According to GFN1-xTB (tight binding), In5P2As3 (No. 44) (+1.5% biaxial strain in (010), no Poisson relaxation) has a strain-induced change in total energy of 4.817 meV/atom and a half-trace of the in-plane stress tensor (compression negative) of 1.829 GPa.